First-principles data

Formula	Case	Method	Shortest interfacial N–Rh bond, adsorbate N to surface Rh [Å]	max. N-H bond length (adsorbate) [Å]	Length of the N–N bond in the adsorbed state [Å]
N2H4/Rh(211) with 1.7 EtCp nm⁻² preadsorbed	supercell area of 1.78 nm²	rev-vdW-DF2	2.16	1.04	1.46